Simulation summary

When randomly placed Ag atoms on Al sites in NiAl (Pm-3m) (2.8 per 100 lattice sites, or 6% of the Al sites) is calculated with DFT (PBEsol), the electronic density of states at the Fermi energy, N(EF) is 0.43 states/(eV atom).
When an unsupported (100) film with a thickness of 0.69 nm, made of niobium arsenide (I41md) (4 atomic layers, with 2.4 N atoms/nm² adsorbed in an ordered layer on the top face) is calculated with RPBE on rescaled r2SCAN geometries (remark: functionals differ widely on its moments), the density of states at the Fermi energy per conductor atom is 0.710 states/(eV atom).
We ran DFT (PBEsol) on randomly distributed substitutional Ru on Al sites in aluminum (Fm-3m) (12.0 per 100 lattice sites) and found that its electronic density of states at the Fermi energy, N(EF) is 0.37 states/(eV atom).
We ran RPBE on rescaled r2SCAN geometries on an unsupported (111) film with a thickness of 1.07 nm, made of ScAl (Pm-3m) (11 atomic layers, both faces Al-terminated) and found that its electronic density of states at the Fermi energy, N(EF) is 0.614 states/(eV atom).